Computed values

When a Ga atom (bonded to 4 O; 3.16 Å from the defect) at an O vacancy holding one H (charge +1; as H on metal; the missing O was bonded to 2 Ga and 1 Zn; nearest metals Ga at 1.6 Å, Zn at 2.3 Å, Ga at 2.8 Å, Ga at 2.8 Å and Ga at 3.2 Å) in amorphous gallium-zinc oxide (5:1 Ga:Zn) is calculated with r²SCAN (remark: such values missed their lab check; a learned potential made the glass), the C_Q (e²qQ/h) of ⁷¹Ga is -11.4 MHz and the η (EFG) is 0.77.